DFT results

When the CoSi (110)/tetragonal ZrO₂ (100) interface is calculated with r2SCAN+rVV10 (remark: this method failed a lab check: work of separation), the work of separation is 1.40 J/m².
We ran r2SCAN+rVV10 with HSE06 band edges on the Cu (111)/1L WSSe (S side down) junction (remark: this method failed a lab check: a barrier's change between two contacts, against spectra) and found that its electron barrier is 0.401 eV and its hole barrier is 1.53 eV.